First-principles data

At the MACE-MPA-0 (machine-learned potential) level, a neutral missing Cr atom in rhombohedral TiCrC2 [R-3m] (28 atoms per supercell, pure elements as reference) shows a defect formation energy of 4.6 eV.
At the PBEsol level, monoclinic In2Ga2P3Bi(010) surface [Cm] (4.1-Å-thick slab) shows an average nearest-neighbor distance ⟨d_NN⟩ of 2.404 Å, a film thickness (nucleus to nucleus) of 3.272 Å and a minimum atomic pair distance r_min of 2.289 Å.
According to PET-OMAD-S (machine-learned potential), tetragonal Si2SnGe(110) surface [P4/mmm] (10.9-Å-thick slab) has a surface energy σ of 0.4 J/m2.
At the PBE level, rhombohedral In2GaAlO6 [R-3] shows a hole eff. mass (directional harmonic avg.) of 1.441 mₑ.